Simulation summary

Sc4SeS2 [R-3m], dilute Cu solute by DFT-r2SCAN (remark: it replaces Se; with a chemical potential of -3.82 eV for the replaced atom) -> solution enthalpy referenced to the pure solute element -0.08 eV